DFT results

DFT-PBEsol run on orthorhombic MgPb (Pmma), +3% biaxial strain in the (001) plane, other dimensions held (remark: doubtful) finished: density of states within about 0.2 eV of the Fermi level = 0.417 states/eV per atom, energy relative to the unstrained cell = 13.57 meV/atom